Calculated properties

4H-strontium manganite | r2SCAN+U | total magnetic moment per atom 0.00 μ_B/atom